DFT results

Formula & Symmetry & System & Functional & Result \\
\hline
ordered PdSi₀.₅Ge₀.₅ & P2₁ & -3% uniaxial strain along [010] & GGA-PBE & unit-cell parameter a 5.017 Å; unit-cell parameter b 4.581 Å; lattice constant c 5.577 Å; D_calc 8.188 g/cm³; average nearest-neighbor distance ⟨dNN⟩ 2.475 Å; shortest Pd–X distance (X in the first shell) 2.410 Å \\
Ge₃PbSe₄ & Pm & -1.5% biaxial strain in the (001) plane & r2SCAN+rVV10 & unit-cell parameter a 4.463 Å; unit-cell parameter b 3.859 Å; lattice constant c 11.28 Å; D_calc 6.333 g/cm³; average nearest-neighbor distance ⟨dNN⟩ 2.580 Å; shortest Pb–X distance (X in the first shell) 2.862 Å \\